We ran LDA on Ge2VSbS5 in P3m1 and found that its largest spin moment on one atom is 2.232 μB.
When cadmium zinc chloride (CdZnCl₄) in I4̄, no. 82 (biaxially strained by -0.5% in the (100) plane) is calculated with PBEsol, the hole mass (harmonic mean over directions) is 1.152 m_e.
When rutile-type ZrO2 in P42/mnm (-0.5% biaxial strain in the (001) plane) is calculated with rigid-ion Morse (force field), the energy relative to the unstrained cell is 0.896 meV/atom and the mean in-plane stress, positive in tension is -2.255 GPa.
We ran PBE on the Mn-Pt-Pd compound Mn₂PtPd in Pmmm, no. 47 (+2.4% uniaxial strain parallel to [100]) (remark: doubtful: the run may have ended in a false, metastable or unconverged electronic or spin state) and found that its density of states within about 0.4 eV of the Fermi level is 0.469 states/eV per atom.
We ran PBEsol on titanium niobium oxide (TiNbO₄) in P4̄m2, no. 115 and found that its volume is 10.1 Å³/atom.
We ran revTPSS on indium gallium aluminum arsenide (InGaAlAs₃) in Fdd2, no. 43 (remark: doubtful: it includes the strain energy of another functional's geometry) and found that its formation energy is -0.30 eV/atom.
When potassium lanthanum tantalum oxide (KLa₂TaO₆) in P2₁/c, no. 14 is calculated with PBEsol, the electron effective mass is 0.93 m_e.
When VNiSi in Pnma is calculated with PBE, the magnetic moment is 0.00 μB/atom.